[GGA-PBEsol] orthorhombic AuScSTe in Pmm2, No. 25 (remark: without LO-TO splitting): ω_max(Γ) = 349 cm^-1
[r²SCAN] Pb2SSe, two-dimensional crystal, in-plane uniaxial ε = -2%, ⊥ shortest lattice translation (remark: doubtful): electron affinity = 2.76 eV
[DFT-LDA] SnGeSeTe in Pmc21, +2% biaxial strain in the (100) plane, other dimensions held: theoretical Eg (direct) = 0.664 eV
[PBE+D3(BJ)] trigonal Re2W2S3Se5 in P3m1, No. 156: formation energy from the elements = -0.45 eV atom⁻¹
[GGA-PBE] Li3Al2 in R-3m, +3% biaxial strain in the (0001) plane, other dimensions held: theoretical energy gap = 0.00 eV
[GGA-PBE] Co2TaGe2 in Pbcm: atomic volume = 13.5 Å³/atom
[GGA-PBE] rock-salt ZrC in Fm-3m, at 5 GPa: near-Fermi-level density of states (DOS, window half-width ≈ 0.2 eV) = 0.151 states/eV per atom, Fermi velocity averaged over the Fermi surface = 5.658 10⁵ m/s
[LAK] tetragonal NbBiPb2O6 in P4/mmm, No. 123 (remark: doubtful: it includes the strain energy of another functional's geometry): formation energy from the elements = -1.68 eV atom⁻¹
[DFT-LDA] tetragonal ZrGeO4 in I-4m2, No. 119, +4.5% (110) biaxial strain: (110) out-of-plane strain = -5.233 %
[MACE-MPA-0 (machine-learned potential)] 4H-Ag in P63/mmc: Hill shear modulus = 26.85 GPa, Young's modulus (Voigt–Reuss–Hill average) = 72.54 GPa, elastic tensor component C11 = 120.0 GPa, elastic tensor component C12 = 70.81 GPa, elastic tensor component C13 = 52.27 GPa, elastic tensor component C33 = 139.4 GPa; vs experimental value: Ag (Fm-3m): Young's modulus = 83 GPa (bulk reference value); Ag (fcc, Fm-3m): shear modulus = 30.3 GPa
[DFT-LDA] orthorhombic Zr2SrBaO6 in Pmm2, No. 25: formation energy from the elements = -3.69 eV atom⁻¹
[GW (G₀W₀@PBE)] akimotoite (MgSiO3): theoretical Eg (direct) = 9.264 eV; vs experimental value: MgSiO3 (enstatite, Pbca): band gap = 8.8 eV (300 K, normal-incidence specular reflectance)